crystal & space group & functional & result \\
\hline
Y3P2Te & P-3m1 & DFT-r2SCAN & mean Bader basin volume V_Bader of Y 15.7 Å3; mean Bader basin volume V_Bader of P 31.4 Å3; mean Bader basin volume V_Bader of Te 39.5 Å3 \\
K2CdBr2F2 & I4/mmm & r2SCAN+rVV10 & mean Bader basin volume V_Bader of K 19.7 Å3; mean Bader basin volume V_Bader of Cd 14.7 Å3; mean Bader basin volume V_Bader of Br 38.8 Å3; mean Bader basin volume V_Bader of F 15.1 Å3 \\
MgVO3 & P-1 & r2SCAN+U & mean Bader basin volume V_Bader of Mg 4.7 Å3; mean Bader basin volume V_Bader of V 6.9 Å3; mean Bader basin volume V_Bader of O 12.8 Å3 \\
La5Ir3Al2 & I213 & DFT-r2SCAN & mean Bader basin volume V_Bader of La 24.0 Å3; mean Bader basin volume V_Bader of Ir 34.3 Å3; mean Bader basin volume V_Bader of Al 14.6 Å3 \\
C10H11NOS & P-1 & r2SCAN+rVV10 & mean Bader basin volume V_Bader of C 8.9 Å3; mean Bader basin volume V_Bader of H 6.1 Å3; mean Bader basin volume V_Bader of O 18.2 Å3; mean Bader basin volume V_Bader of N 11.0 Å3; mean Bader basin volume V_Bader of S 26.0 Å3 \\
LaFe2SiP & I4mm & DFT-r2SCAN & mean Bader basin volume V_Bader of La 20.4 Å3; mean Bader basin volume V_Bader of Fe 12.7 Å3; mean Bader basin volume V_Bader of Si 18.1 Å3; mean Bader basin volume V_Bader of P 19.3 Å3 \\
Y8InSe4 & I4/m & r2SCAN+rVV10 & mean Bader basin volume V_Bader of Y 23.3 Å3; mean Bader basin volume V_Bader of In 46.7 Å3; mean Bader basin volume V_Bader of Se 30.0 Å3 \\
Na2MgSiO4 & Pc & DFT-r2SCAN & mean Bader basin volume V_Bader of Na 8.8 Å3; mean Bader basin volume V_Bader of Mg 5.1 Å3; mean Bader basin volume V_Bader of Si 2.8 Å3; mean Bader basin volume V_Bader of O 18.8 Å3 \\
RbTcF5 & C2/c & DFT-r2SCAN & mean Bader basin volume V_Bader of Rb 25.8 Å3; mean Bader basin volume V_Bader of Tc 10.6 Å3; mean Bader basin volume V_Bader of F 15.9 Å3 \\
K5AgO2Cl2 & Cmmm & r2SCAN+rVV10 & mean Bader basin volume V_Bader of K 21.0 Å3; mean Bader basin volume V_Bader of Ag 29.2 Å3; mean Bader basin volume V_Bader of O 16.7 Å3; mean Bader basin volume V_Bader of Cl 39.2 Å3 \\
monoclinic Ga2S3 & - & DFT-r2SCAN & mean Bader basin volume V_Bader of Ga 12.5 Å3; mean Bader basin volume V_Bader of S 28.3 Å3 \\
hexagonal Bi2Ge2Te5 & P-3m1 & r2SCAN+rVV10 & mean Bader basin volume V_Bader of Bi 27.0 Å3; mean Bader basin volume V_Bader of Ge 20.3 Å3; mean Bader basin volume V_Bader of Te 36.9 Å3 \\
LaMg2PtSi & I4mm & DFT-r2SCAN & mean Bader basin volume V_Bader of La 23.0 Å3; mean Bader basin volume V_Bader of Mg 6.8 Å3; mean Bader basin volume V_Bader of Pt 38.8 Å3; mean Bader basin volume V_Bader of Si 32.4 Å3 \\
Rh5Zn2SnB2 & P4/mbm & DFT-r2SCAN & mean Bader basin volume V_Bader of Rh 15.9 Å3; mean Bader basin volume V_Bader of Zn 11.7 Å3; mean Bader basin volume V_Bader of Sn 14.7 Å3; mean Bader basin volume V_Bader of B 6.8 Å3 \\